Simulation summary

compound & space group & case & method & remark & highest Γ-point phonon frequency [cm^-1] \\
\hline
Eu$_{2}$O$_{2}$Se & No. 164 & -3% uniaxial strain along [11-20] & r²SCAN & without LO-TO splitting & 406 \\
GaNaSTe & No. 164 & on the lattice of InGaSTe & r²SCAN+D3(BJ) & without LO-TO splitting & 259 \\
TiMo2Ru & Immm & - & GGA-PBEsol & without LO-TO splitting & 285 \\
monoclinic Ag$_{2}$CO$_{3}$ & - & -1.5% biaxial strain in the (010) plane & PET-OMat-S+D3(BJ) (machine-learned potential) & without LO-TO splitting & 1485 \\
In4S2Te3Se & P1 & +2% biaxial strain in the (010) plane, other dimensions held & HSE & without LO-TO splitting & 342 \\
RhBiF$_{6}$ & No. 148 & - & r²SCAN & without LO-TO splitting & 561 \\
Al$_{2}$BP$_{3}$ & No. 156 & at 6 GPa & GGA-PBEsol & without LO-TO splitting & 732 \\
PdV$_{2}$ & No. 69 & - & GGA-PBEsol & without LO-TO splitting & 309 \\
CaLa2Ga3 & P4/mmm & - & BEEF-vdW & without LO-TO splitting & 172 \\
Cu$_{2}$Te$_{2}$S & No. 12 & +1.5% biaxial strain in the (001) plane & GGA-PBEsol & without LO-TO splitting & 292 \\
ZnPd$_{5}$Nb & No. 123 & - & GGA-PBEsol & without LO-TO splitting & 255 \\
In$_{3}$Fe & No. 136 & on the lattice of RuIn3 & GGA-PBEsol & without LO-TO splitting & 209 \\
VPd2Au & P4/mmm & -1.5% uniaxial strain along [100] & HSE & without LO-TO splitting & 268 \\
ordered Rb$_{0.5}$K$_{0.5}$Br & No. 225 & - & SOGGA & without LO-TO splitting & 89 \\
CrC & Cmcm & - & r²SCAN & without LO-TO splitting & 655 \\
PtRh & No. 141 & - & PET-OMat-S (machine-learned potential) & without LO-TO splitting & 208 \\